DFT results

Within GGA-PBE, Ti2GeO6 (C2) is found to have an E_mix (ref. GeO2 and TiO2, both P3221) of -0.825 meV/atom.